DFT results

InTe (Fm-3m) was studied in optB88-vdW, where its electronic density of states near the Fermi level (within about 0.4 eV) equals 0.491 states/eV per atom.
the rhombohedral Li6UO6 (10-11) surface (R-3m, #166) (slab thickness = 10.3 Å) was studied in DFT-PBEsol, where its CBM depth below vacuum equals 2.53 eV.
Br_Se (site 1 of 2) in monoclinic MgAg2SiSSe3 (Cm, #8) (on 1 of 12 sublattice sites) was studied in r²SCAN+D3(BJ)-ATM (remark: doubtful: it includes the strain energy of another functional's geometry), where its substitution energy E_sub equals 0.62 eV.
The (100) surface of CsCaMnCl6 (C2) (3.5 Å film) was studied in r²SCAN+rVV10, where its maximum atom-resolved spin moment equals 3.628 Bohr magnetons.
The (001) surface of CaIn3Bi2 (C2/c) (8.9 Å film) was studied in DFT-PBEsol (remark: doubtful: the cells may differ in a second way, such as a distortion that only some of them made, so their differences needn't come from the stated change), where its electronic density of states near the Fermi level (within about 0.2 eV) equals 0.346 states/eV per atom.
Within DFT-r2SCAN, the (010) surface of PdGaF6 (P-1) (7.5 Å film) is found to have an electronic density of states near the Fermi level (within about 0.2 eV) of 0.669 states/eV per atom.
Within DFT-r2SCAN, Mn_Fe in orthorhombic FePt2Cu (Pmmm, #47) (on 1 of 8 sublattice sites) is found to have a substitution energy E_sub of -0.88 eV.
LiH3Se2O6 (Pc) was studied in r²SCAN+D4, where its theoretical maximum bandgap in the neighbourhood of the Fermi energy equals 4.811 eV and its theoretical E_gap (HOMO-LUMO) equals 4.811 eV. When it is measured, the optical gap is 4.9 eV (single crystal, 293 K, optical absorption edge).
Within DFT-PBEsol, rhombohedral ZrTi2Ni9 (R-3m, #166) is found to have a volume of 11.7 Å³/atom.
monoclinic ordered Sb2S0.5Te2.5 (Cm, #8) was studied in r²SCAN+D4 (remark: doubtful: the gap is so narrow that the bands may be inverted), where its harmonic average of the effective mass of holes over crystal directions equals 0.141 mₑ.
Within DFT-HSE06, the tetragonal ordered Mg0.6Hg0.4Se (100) surface (I-4m2, #119) (slab thickness = 4.3 Å) is found to have a CBM depth below vacuum of 3.69 eV.
Ge substituting for Sn in K2TaSnO6 (Fm-3m) (1 in 4) was studied in DFT-r2SCAN, where its electronic density of states near the Fermi level (within about 0.4 eV) equals 0.470 states/eV per atom.
tetragonal AgGaS2 was studied in DFT-HSE06, where its theoretical maximum bandgap in the neighbourhood of the Fermi energy equals 2.253 eV and its theoretical E_gap (HOMO-LUMO) equals 2.253 eV. Experimentally, it has a band gap of 2.73 eV.
C_N (next to 1 Si) in rhombohedral HfGe4SiN8 (R3m, #160) (on 1 of 32 sublattice sites) was studied in r²SCAN+D3(BJ)-ATM, where its substitution energy E_sub equals 3.31 eV.
Within DFT-PBEsol, monoclinic NaSrBO3 (C2/m, #12) is found to have a mass density of 3.870 g cm⁻³, an average nearest-neighbor distance of 1.726 angstrom, an a-axis length of 9.140 angstrom, a cell length b of 5.411 angstrom, a cell length c of 6.029 angstrom and an angle β between the conventional lattice vectors a and c of 102.8 deg. When NaSrBO3 (P21/c) is measured, the density is 3.824 g/cm³ (X-ray density, powder X-ray diffraction).
Within DFT-r2SCAN, the hexagonal Sc6Zr2Ag (10-10) surface (P-62m, #189) (slab thickness = 14.6 Å) is found to have an average nearest-neighbor distance of 2.957 angstrom, a geometric slab thickness excluding atomic radii of 12.91 angstrom and a separation of the closest pair of atoms of 2.744 angstrom.